{"compound": "surface-fluorinated (-111)-oriented monoclinic HfO2 (fluorine areal density 18.3 nm⁻²)", "system": "surface Hf atom (bonded to 4 F and 4 O; 2.2 Å below the adsorbate-free surface's top heavy atom; one of 2 alike) beside intact adsorbed acetone, surface coverage 0.76 nm⁻²", "method": "PBEsol ΔSCF on r2SCAN+rVV10 geometries", "remark": "its lab check passed, but had no case like this; the surface is metastable, as it has a lower form; a bond of the surface opens; less sure for a transition metal in a compound", "Hf 4f7/2 CLS relative to the substrate component [eV]": 0.86}